First-principles data

K3 O8 P2 V1 (P-3m1); r2SCAN+U; avg. Bader charge (K): 0.87 e; avg. Bader charge (V): 2.08 e; avg. Bader charge (P): 3.87 e; avg. Bader charge (O): -1.55 e
Al1 N2 P1 Zr4 (P-6m2); r2SCAN; avg. Bader charge (Zr): 1.62 e; avg. Bader charge (Al): -0.98 e; avg. Bader charge (P): -1.60 e; avg. Bader charge (N): -1.96 e
intermetallic Fe8Zn (I4/mmm); r2SCAN; V/N: 12 Å^3/atom
Pr3WO6(BO3) (P63); r2SCAN; electron occupation of the 2p subshell per oxygen atom: 4.9; mean energy of the filled oxygen 2p states measured from the valence band edge: -1.97 eV
Na2HgNiF6 (sodium mercury nickel fluoride) (P2_1/c); r2SCAN+U; absolute value of the spin moment μS at the Ni site (SOC included): 1.74 μ_B
Sc2Ir5ZnB2 (scandium iridium zinc boride) (P4/mbm); r2SCAN; average Bader volume per Sc atom: 9.3 Å3; average Bader volume per Ir atom: 18.2 Å3; average Bader volume per Zn atom: 10.2 Å3; average Bader volume per B atom: 6.4 Å3
Ca2Ni3AgAs4 (calcium nickel silver arsenide) (P-4m2); r2SCAN; wavelength at the reflectance minimum: 490 nm; reflectance at the dip: 25 %
ScZrTe3 (scandium zirconium telluride) (C2/m); r2SCAN+rVV10; electron occupation of the 3d subshell per scandium atom: 1.8; scandium 3d band centre (filled states only, Fermi level at zero): -2.97 eV; electron occupation of the 4d subshell per zirconium atom: 3.0; zirconium 4d band centre (filled states only, Fermi level at zero): -3.13 eV; electron occupation of the 5s subshell per tellurium atom: 1.7; tellurium 5s band centre (filled states only, Fermi level at zero): -11.84 eV
Ta3S2 (tantalum sulfide) (Aem2); r2SCAN; real part of the relative permittivity at 633 nm: 12; imaginary part of the dielectric constant at a wavelength of 633 nm: 24
Y2CuGe (yttrium copper germanide) (Amm2); r2SCAN; real part of the relative permittivity at 633 nm: 1.5; imaginary part of the dielectric constant at a wavelength of 633 nm: 17
Ba6RhAu2 (P21/c); r2SCAN; Ba–Rh nearest-neighbor distance: 2.96 Å; Ba–Au nearest-neighbor distance: 3.33 Å
intermetallic Sr2Zn3Al5 (Ibam); r2SCAN; V/N: 21 Å^3/atom
NiPtTe4 (nickel platinum telluride) (P2/m); r2SCAN+rVV10; unscreened Drude plasma energy: 4.07 eV; lowest bare plasma energy over all polarisations: 3.86 eV; ħω of the lowest plasmon: 18.69 eV; plasmonic quality factor −ε1/ε2 at 633 nm: 0.44; percentage of solar radiation absorbed by an opaque slab: 35 %; daylight transmission at 10 nm thickness: 21 %
intermetallic ScTa4Ru5 (P4/mmm); r2SCAN; wavelength at the reflectance minimum: 720 nm; reflectance at the dip: 46 %
skutterudite Co2Ge3S3 (R-3); r2SCAN; avg. Bader charge (Co): 0.18 e; avg. Bader charge (Ge): 0.62 e; avg. Bader charge (S): -0.74 e
WSe6ICl6 (P-1); r2SCAN+U+rVV10; compression modulus: 17 GPa
YNiAs (P-6m2); r2SCAN; real part of the relative permittivity at 633 nm: -2.5; imaginary part of the dielectric constant at a wavelength of 633 nm: 13
C11H6ClO3P (P-1); r2SCAN+rVV10; average Bader volume per C atom: 9.8 Å3; average Bader volume per H atom: 6.1 Å3; average Bader volume per P atom: 17.0 Å3; average Bader volume per O atom: 15.6 Å3; average Bader volume per Cl atom: 31.7 Å3
CdBeSe2 (Cm); r2SCAN; C11: 112 GPa; C12: 30.1 GPa; C13: 45.8 GPa; C22: 98.5 GPa; C23: 46.3 GPa; C33: 112 GPa
TcAlSi (technetium aluminum silicide) (P4/nmm); r2SCAN shifted to the HSE06 gap; theoretical E_onset − Eg: 0.44 eV; direct absorption onset at α = 10 μm⁻¹: 2.39 eV; direct-transition absorption coefficient α(589 nm): 2.8 per μm; limiting efficiency of a 0.5-micrometre-thick solar cell based on the direct absorption spectrum: 19.3 %
zircon-type ScPO4; r2SCAN; theoretical minimum direct band gap: 5.42 eV
As2 O8 Pd3 (P-1); r2SCAN; theoretical minimum direct band gap: 0.99 eV
intermetallic VPd6Bi (P4/mmm); r2SCAN; Vzz(V): -1.84 ×10²¹ V/m²; EFG asymmetry (V): 0.00; magnitude of CQ(V): 2.32 MHz; V NQR frequency ν_NQR (highest line): 0.496 MHz; Vzz(Bi): 4.92 ×10²¹ V/m²; EFG asymmetry (Bi): 0.00
Zr2Co3Ge2 (R3m); r2SCAN; ρλ along the worst axis: 32.2 ×10⁻¹⁶ Ω m²
Nb2FeIn (P4/mmm); r2SCAN; real part of the relative permittivity at 633 nm: 2.8; imaginary part of the dielectric constant at a wavelength of 633 nm: 27
Ac1 K3 O8 P2 (P2_1/m); r2SCAN; V/N: 15 Å^3/atom
EuOs4B4 (europium osmium boride) (P4_2/n); r2SCAN; avg. Bader charge (Eu): 1.48 e; avg. Bader charge (Os): -0.21 e; avg. Bader charge (B): -0.16 e
Hf2Pd3Cu2 (C2/m); r2SCAN; enthalpy of formation: -0.6 eV per atom
intermetallic V3Rh2Ir3 (Immm); r2SCAN; electron occupation of the 3d subshell per vanadium atom: 3.8; vanadium 3d band centre (filled states only, Fermi level at zero): -2.30 eV; electron occupation of the 4d subshell per rhodium atom: 8.2; rhodium 4d band centre (filled states only, Fermi level at zero): -3.19 eV; electron occupation of the 5d subshell per iridium atom: 7.9; iridium 5d band centre (filled states only, Fermi level at zero): -3.55 eV
intermetallic ScHf5Rh6 (Cmmm); r2SCAN; avg. Bader charge (Sc): 1.58 e; avg. Bader charge (Hf): 1.62 e; avg. Bader charge (Rh): -1.62 e
intermetallic Nb2Co3Zn (P6_3/mmc); r2SCAN; closest Co–Co contact distance: 2.33 Å; Co–Zn nearest-neighbor distance: 2.48 Å; Nb–Co nearest-neighbor distance: 2.82 Å
inverse spinel Co2TiO4 (Imma); r2SCAN+U; density-of-states mass of conduction electrons: 0.91 mₑ; effective DOS Nc (T = 300 K): 2.2e+19 cm^-3; energy distance to the next-lowest conduction band with the same spin orientation: 0.42 eV; spin splitting between the conduction band edges: 0.14 eV; mh*: 1.1 mₑ; hole DOS effective mass: 0.69 mₑ